A neutral Rh-on-Ti antisite defect in TiRh<sub>5</sub>As (P4/mmm) (28-atom cell, from the pure elements) was studied in vdW-DF3-opt2 (remark: doubtful: it includes the strain energy of another functional's geometry), where its energy of formation equals 3.1 eV. Within r2SCAN+SOC, a neutral vacancy on the Pt sublattice (site 2 of 3) in IrPt<sub>3</sub>Ge<sub>4</sub> (Pm) (32-atom cell) is found to have an electronic DOS in a window of about ±0.4 eV centered on the Fermi energy of 0.269 states/eV per atom.